Simulation summary

ordered Hf₀.₅Zr₀.₅RuBi (P-4m2), using the HfZrRu₂Sb₂ cell parameters by HSE06 → calculated band gap 0.00 eV
HgSr₂O₂Cl₂ (C2/m) by B3PW91 → calculated band gap 5.28 eV